- monoclinic SiAs: r2SCAN+rVV10 mean Bader atomic volume of silicon 15.2 Å3, mean Bader atomic volume of arsenic 30.5 Å3
- SrMgCu$_2$Ga$_2$ (P$\bar{3}$m1): r2SCAN spectral reflectance R(λ) at 450 nm 56 %, spectral reflectance R(λ) at 550 nm 47 %, spectral reflectance R(λ) at 633 nm 63 %, spectral reflectance R(λ) at 650 nm 65 %